DFT results

| Compound | System | Theory | Remark | Average O 1s XPS binding-energy shift (initial-state approximation, referenced to the same atoms without the defect) [eV] |
|---|---|---|---|---|
| InGaZnO4 with an amorphous structure | 13 O atoms (those within 4 Å of the defect) at interstitial H (charge -1; as H on metal; nearest metals In at 1.7 Å, Ga at 1.9 Å, Ga at 2.9 Å, In at 3.4 Å and In at 3.5 Å) | r2SCAN | not checked against measurements; a learned potential made the glass; usually not the lowest form at this charge; without the cell's charged background, about 0.2 eV higher per unit of positive charge | -0.20 |
| amorphous oxide of In and Zn in the atomic ratio 1:1 | 12 O atoms (those within 4 Å of the defect) at an O vacancy (charge 0; the missing O was bonded to 2 In and 3 Zn; nearest metals Zn at 1.7 Å, In at 2.0 Å, Zn at 2.2 Å, Zn at 2.6 Å and In at 2.6 Å) | r2SCAN | not checked against measurements; a learned potential made the glass | 0.05 |
| amorphous phase of In-Ga-Zn-O with 3:1:2 cation stoichiometry | 12 O atoms (those within 4 Å of the defect) at an O vacancy (charge 0; the missing O was bonded to 3 In; nearest metals In at 1.3 Å, In at 1.9 Å, In at 2.6 Å, In at 3.6 Å and Zn at 3.8 Å) | r2SCAN | not checked against measurements; a learned potential made the glass | 0.06 |